DFT results

1. Al₂BaSi₂ (Pnma, No. 62), relaxed using the r2SCAN functional, b the shortest axis and c the longest: LAK + Boltzmann transport with a constant mean free path (remark: not checked against measurements; its Fermi surface is small, so slight doping could change this greatly) transverse orbital magnetoresistance Δρ/ρ at Bλ = 100 T nm (averaged over three axes) 5.1 %, transverse orbital magnetoresistance Δρ/ρ at Bλ = 1000 T nm (averaged over three axes) 280 %, longitudinal orbital magnetoresistance Δρ/ρ at Bℓ = 100 T nm, averaged over three axes 0.48 %, longitudinal orbital magnetoresistance Δρ/ρ at Bℓ = 1000 T nm, averaged over three axes 4.1 %
2. PtCaAs (I4₁md, No. 109), DFT-r2SCAN optimised crystal structure: PBEsol + Boltzmann transport with a constant mean free path (remark: not checked against measurements) transverse orbital magnetoresistance Δρ/ρ at Bλ = 100 T nm (averaged over three axes) 3.9 %, transverse orbital magnetoresistance Δρ/ρ at Bλ = 1000 T nm (averaged over three axes) 87 %, longitudinal orbital magnetoresistance Δρ/ρ at Bℓ = 100 T nm, averaged over three axes 1.4 %, longitudinal orbital magnetoresistance Δρ/ρ at Bℓ = 1000 T nm, averaged over three axes 16 %
3. Pb₃Pd₅ (C2/c, No. 15), r2SCAN-relaxed structure, c < b < a: r²SCAN + Boltzmann transport with a constant mean free path (remark: not checked against measurements) transverse orbital magnetoresistance Δρ/ρ at Bλ = 100 T nm (averaged over three axes) 6.5 %, transverse orbital magnetoresistance Δρ/ρ at Bλ = 1000 T nm (averaged over three axes) 140 %, longitudinal orbital magnetoresistance Δρ/ρ at Bℓ = 100 T nm, averaged over three axes 3.8 %, longitudinal orbital magnetoresistance Δρ/ρ at Bℓ = 1000 T nm, averaged over three axes 51 %
4. Pt₂Li (Fd-3m, No. 227), DFT-r2SCAN optimised crystal structure: r²SCAN + Boltzmann transport with a constant mean free path (remark: not checked against measurements) transverse orbital magnetoresistance Δρ/ρ at Bλ = 100 T nm (averaged over three axes) 1.4 %, transverse orbital magnetoresistance Δρ/ρ at Bλ = 1000 T nm (averaged over three axes) 37 %, longitudinal orbital magnetoresistance Δρ/ρ at Bℓ = 100 T nm, averaged over three axes 0.68 %, longitudinal orbital magnetoresistance Δρ/ρ at Bℓ = 1000 T nm, averaged over three axes 14 %